First-principles data

Task: estimate the r²SCAN result for Ta2Mn3Si in P63/mmc.
Answer: plasma frequency 2.53 eV, rms Fermi velocity 2.10 ×10⁵ m/s, resistivity times mean free path 17.9 ×10⁻¹⁶ Ω m², lowest plasma frequency 2.37 eV, highest plasma frequency 2.60 eV and resistivity times mean free path along best axis 16.6 ×10⁻¹⁶ Ω m²

Task: estimate the r²SCAN result for YIrIn₅ in #123.
Answer: plasma frequency 4.69 eV, rms Fermi velocity 7.79 ×10⁵ m/s, resistivity times mean free path 19.1 ×10⁻¹⁶ Ω m², lowest plasma frequency 3.80 eV, highest plasma frequency 5.07 eV and resistivity times mean free path along best axis 16.6 ×10⁻¹⁶ Ω m²

Q: What does r²SCAN give for NiIr₆Ga₅ in #71?
A: The plasma frequency is 3.47 eV, the rms Fermi velocity is 4.46 ×10⁵ m/s, the resistivity times mean free path is 26.0 ×10⁻¹⁶ Ω m², the lowest plasma frequency is 3.16 eV, the highest plasma frequency is 3.89 eV and the resistivity times mean free path along best axis is 19.5 ×10⁻¹⁶ Ω m².

Task: estimate the r²SCAN result for Ba2MgAg3In4 in P-4m2.
Answer: plasma frequency 4.54 eV, rms Fermi velocity 6.05 ×10⁵ m/s, resistivity times mean free path 15.0 ×10⁻¹⁶ Ω m², lowest plasma frequency 3.60 eV, highest plasma frequency 4.94 eV and resistivity times mean free path along best axis 12.3 ×10⁻¹⁶ Ω m²